Simulation summary

formula & case & method & remark & segregation energy from a substitutional site in bulk Al (negative if bound) [eV] \\
\hline
Ga-doped Σ11 (113)[1$\bar{1}$0] symmetric tilt grain boundary in fcc Al & solute on the most highly compressed Al site, 0.93 nm² of boundary per solute atom & DFT (r2SCAN) & this method missed its lab check & 0.01 \\